| Crystal | Case | Method | Remark | Quadrupole coupling C_Q of ¹¹⁵In [MHz] |
|---|---|---|---|---|
| amorphous InGaZnO4 (cooled at 270 K/ps) | In atom (bonded to 6 O; 2.63 Å from the defect) at interstitial H (charge +1; as a hydroxyl; nearest metals Ga at 2.4 Å, In at 2.6 Å, In at 2.8 Å, Zn at 2.9 Å and Ga at 3.1 Å) | HSE06 on r²SCAN geometries | such values missed their lab check, which had only other elements; a learned potential made the glass | 245 |